## SiH3SiH2(ads) on hex. MoSi2(10-11) (Si-term.)
rev-vdW-DF2 results
remark: a bond is so stretched that an adsorbate may be little more than its pieces; some starts fell apart, so it may be short-lived
shortest bond from adsorbate Si to surface Si: 2.39 Å
shortest bond from adsorbate Si to surface Mo: 2.56 Å
shortest bond from adsorbate H to surface Si: 1.74 Å
shortest bond from adsorbate H to surface Mo: 1.94 Å
longest Si-H bond length within the adsorbate: 1.65 Å
Si-Si bond length within the adsorbate: 2.40 Å

## adsorbed SiH2SiH2 on Si-terminated C54-TiSi2(111)
rev-vdW-DF2 results
shortest bond from adsorbate Si to surface Si: 2.47 Å
shortest bond from adsorbate Si to surface Ti: 2.71 Å
longest Si-H bond length within the adsorbate: 1.51 Å
Si-Si bond length within the adsorbate: 2.39 Å

## SiCl2 adsorbed on the Ni/Si termination of NiSi(111)
rev-vdW-DF2 results
shortest bond from adsorbate Si to surface Si: 2.37 Å
longest Cl-Si bond length within the adsorbate: 2.09 Å

## adsorbed SiF2 on Si-terminated tetragonal WSi2(112)
rev-vdW-DF2 results
shortest bond from adsorbate Si to surface Si: 2.29 Å
shortest bond from adsorbate Si to surface W: 2.51 Å
F-Si bond length within the adsorbate: 1.61 Å

## SiI2 adsorbed on Si-terminated ZrSi2(021) (axes c < a < b)
rev-vdW-DF2 results
shortest bond from adsorbate Si to surface Si: 2.41 Å
shortest bond from adsorbate Si to surface Zr: 2.81 Å
shortest bond from adsorbate I to surface Zr: 3.18 Å
longest I-Si bond length within the adsorbate: 2.62 Å

## SiCl/TaSi2(10-12) (Si-terminated)
rev-vdW-DF2 results
shortest bond from adsorbate Si to surface Si: 2.40 Å
shortest bond from adsorbate Si to surface Ta: 2.66 Å
Si-Cl bond length within the adsorbate: 2.08 Å

## cyclo[C(CH2CH3)(SiI2)CHCHCHCH] adsorbed on Si-terminated NiSi2(111)
rev-vdW-DF2 results
shortest bond from adsorbate Si to surface Si: 2.31 Å
shortest bond from adsorbate C to surface Si: 2.01 Å
longest C-C bond length within the adsorbate: 1.60 Å
C-Si bond length within the adsorbate: 1.92 Å
longest Si-I bond length within the adsorbate: 2.52 Å

## SiFCH3 adsorbed on Si-terminated NbSi2(10-12)
rev-vdW-DF2 results
shortest bond from adsorbate Si to surface Si: 2.53 Å
shortest bond from adsorbate Si to surface Nb: 2.55 Å
C-H bond length within the adsorbate: 1.10 Å
C-Si bond length within the adsorbate: 1.87 Å
Si-F bond length within the adsorbate: 1.63 Å